Calculated properties

[r2SCAN-D4//PBE0-D3(BJ)] gas-phase reaction Ti(NMe2)2(OH)2 → Ti(NMe2)(OH)2 + NMe2 (remark: not checked against measurements): DH_298 (bond dissociation enthalpy) = 300.0 kJ/mol
[HSE06//r2SCAN+rVV10] initially bare a-InGaZnO4 with 7.7 HF adsorbed per nm², 1.16 nm² surface cell (remark: a rebuilt layer, which a real surface needn't reach; one patch of a glass that a learned potential made): change in the vacuum level from the unmodified surface, with potentials aligned deep in the slab = -0.33 eV
[r2SCAN ΔSCF on r2SCAN+rVV10 geometries] OH-terminated α-cristobalite SiO2(101) bearing 4.9 single Si–OH groups per square nanometer, surface O atom (bonded to Si; accepting an H bond from N, accepting an H bond from O; level with the adsorbate-free surface's top heavy atom) beside reacted Zr(NMe2)4 (turned into C8H26N4Zr (with H2 from the slab, on O)), 0.61 nm⁻² coverage (remark: its lab check passed, but had no case like this; other products may be lower): O 1s XPS binding energy referred to the vacuum level of the surface before adsorption and calibrated to a single measured peak = 534.99 eV, ΔE_B(O 1s) relative to the substrate line = -2.98 eV, ΔBE_initial(O 1s) vs. substrate peak = -2.38 eV, final-state term of ΔE_B(O 1s) relative to the substrate peak = -0.60 eV
[r2SCAN+rVV10 with HSE06 band edges] 2H-MoSe2, hydrogen at an interstitial site (remark: a charge may not be stable; not checked against measurements): lower limit of the stable charge states = -1 e
[r2SCAN] the Σ33 (441)[1-10] symmetric tilt grain boundary in bcc W (remark: not checked against measurements): W_sep referenced to bulk-cut surfaces after relaxation = 4.93 J/m^2, perfect-crystal cleavage energy for the planes of the boundary = 7.54 J/m^2
[rev-vdW-DF2] H-transfer step from adsorbed CH3NC(CH3)NCH to the Cu(111) surface, CH3NC(CH3)NCH* → CH3NC(CH3)NC* + H* (remark: not checked against measurements): reaction energy with each species adsorbed separately = 0.13 eV
[LDA] polar o-Hf0.5Zr0.5O2 with 6.25% of the cations replaced by Gd and 1.56% of the O sites left vacant as compensation, single-domain (111) epitaxial film at +3% in-plane biaxial strain, single Hf15Zr15Gd2O63 SQS, 1 ∥ long axis, 3 ∥ polarization defined relative to the fluorite phase (remark: not checked against measurements): elastic modulus C44 = 73 GPa, elastic modulus C55 = 44 GPa, elastic modulus C66 = 79 GPa
[harmonic transition-state theory on optB88-vdW//rev-vdW-DF2] the reaction CH3C(O)2CHC(CH3)O* → CH3C(CH)O* + CH3C(O)O* on Mo(321) (remark: the same calculation in rev-vdW-DF2 missed its lab check on barriers): log10(k_f/s⁻¹) at 200 °C = 7.6, log10(k_f/s⁻¹) at 300 °C = 8.6, log10(k_f/s⁻¹) at 400 °C = 9.3, log10 of the reverse rate constant in s⁻¹ at 300 °C, per site at unit coverages = 2.0